DFT results

an isolated pair of neutral S and Te atoms (lowest electronic state found, relative to the separate atoms) was studied in scalar-relativistic r2SCAN (remark: not checked against measurements), where its interaction energy ΔE_int at 0.7 Å equals 542.4 eV, its interaction energy ΔE_int at 0.8 Å equals 334.0 eV, its interaction energy ΔE_int at 0.9 Å equals 215.0 eV, its interaction energy ΔE_int at 1 Å equals 143.1 eV, its interaction energy ΔE_int at 1.1 Å equals 96.80 eV and its interaction energy ΔE_int at 1.2 Å equals 65.16 eV.
One impact of a neutral 8 eV He atom on clean W(100) (incident along the normal, on a line that passes 1.86 Å from W at the top and 1.99 Å from W at the top, slab at 0 K, at the moment of the greatest force on the projectile) was studied in r2SCAN+rVV10 on r2SCAN geometries (remark: not checked against measurements; one trajectory, not a mean), where its system potential energy measured from that of the unperturbed target and the free projectile equals 6.46 eV.
Within r2SCAN ΔSCF on r2SCAN+rVV10 geometries, a C atom (in C12H30HfN3; bonded to 3 H and C; one of 6 alike) of the adsorbed product of the step O-H* + Hf(NEt2)4 → O-Hf(NEt2)3* + HNEt2 on hydroxylated α-Al2O3(0001), with 15.3 bridging OH per nm² (coverage 0.73 per nm²) (remark: not checked against measurements; the product may have lower forms) is found to have a core-level C 1s binding-energy shift (relative to C bonded to 3 H and C in gaseous Hf(NEt2)4) of -1.29 eV, an initial-state part of the C 1s shift (relative to C bonded to 3 H and C in gaseous Hf(NEt2)4) of -0.61 eV and a final-state (screening) part of the C 1s shift (relative to C bonded to 3 H and C in gaseous Hf(NEt2)4) of -0.68 eV.
A Ga atom (bonded to 4 O; 3.50 Å from the defect) at interstitial H (charge -1; as a hydroxyl; nearest metals Zn at 2.6 Å, Zn at 2.7 Å, Zn at 2.8 Å, In at 2.9 Å and In at 3.3 Å) in amorphous InGaZnO4 generated with a cooling rate of 270 K/ps was studied in HSE06 on r2SCAN geometries (remark: such values missed their lab check; a learned potential made the glass; metals trap two of the electrons, and in HSE06 such forms are almost never as stable as charge +1; includes a lasting rearrangement of the glass), where its ⁷¹Ga quadrupole coupling constant (C_Q) equals -25.4 MHz.
the gas-phase reaction AsH2(NEt2) → AsH2 + NEt2 was studied in a collision-limit estimate on CCSD(T)//PBE0-D3(BJ) (remark: not checked against measurements), where its log10 of the upper limit to the high-pressure-limit rate constant (s⁻¹) at 200 °C equals -5.6, its log10 of the upper limit to the high-pressure-limit rate constant (s⁻¹) at 300 °C equals -1.4 and its log10 of the upper limit to the high-pressure-limit rate constant (s⁻¹) at 400 °C equals 1.6.
[Fe(SO3)(H2O)5]+ in aqueous media (octahedral, sextet, ligand bound by 1 O; ligand, in any protonation state: sulfite) was studied in ωB97M-V/SMD//B3LYP-D4 with no outer waters, where its highest occupied MO energy equals -9.383 eV, its lowest unoccupied molecular orbital (LUMO) energy (state may be diffuse) equals -1.610 eV, its implicit-solvent free energy of solvation equals -480.7 kJ/mol and its dipole moment about the center of mass equals 25.08 D.
Au_5 on TiN(111):NH, with NH in all sites of the next N layer (lowest-energy geometry found, no chemical reaction with the support) was studied in DFT-PBEsol (remark: the same calculation in r2SCAN+rVV10 missed its lab check; a larger cell may hold a lower, longer shape; an idealized termination), where its average adatom–adatom binding energy per atom of the cluster, isolated-adatom reference (positive = attractive) equals 0.64 eV, its ΔE for detaching one adatom to infinite separation on the surface equals 0.90 eV, its energy per atom relative to the bulk metal equals 1.37 eV, its binding energy per atom relative to free atoms (positive = bound) equals 2.36 eV and its splitting energy into 3-atom + 2-atom adsorbed clusters equals 0.95 eV.
the gas-phase dissociative electron attachment e⁻ + MoMeF → MoF + CH3⁻ was studied in r2SCAN-D4//ωB97X-D3(BJ) (remark: not checked against measurements), where its thermodynamic energy threshold E_thr at 0 K equals 2.44 eV.